- an O vacancy near the interface of amorphous HfO2 on amorphous Al2O3, 5.2 Å into the amorphous HfO2 from interface 2, at a site bonded to 4 Hf: r2SCAN meta-GGA (remark: one site in one model; a metastable level in HSE06; a lower structure may be missing; the same calculation in HSE06 missed its lab check) (+2/+1) charge transition level above the VBM of amorphous HfO2 3.10 eV
- hydrogen interstitial near the heterointerface of an amorphous HfO2 film on amorphous SiO2, on the a-SiO2 side, 2.1 Å from interface 1, bonds: 1 O at charge +1, 1 Hf and 1 Si at charge -1: HISS (remark: one site in one model; not converged with the cell's size; its depth differs with its charge; the same calculation in HSE06 missed its lab check) (+1/-1) charge transition level above the VBM of amorphous HfO2 4.43 eV
- interstitial F near the interface of amorphous HfO2 on amorphous InGa3Zn2O8, 0.1 Å into the amorphous HfO2 from interface 1, bonded to 1 Hf + 1 Zn at charge +1, bonded to 2 Hf + 1 Zn at charge -1: HSE06 hybrid DFT (remark: one site in one model; this method missed its lab check) (0/-1) charge transition level above the VBM of amorphous HfO2 0.71 eV, trap depth below the conduction band of amorphous HfO2, 0/-1 transition 4.85 eV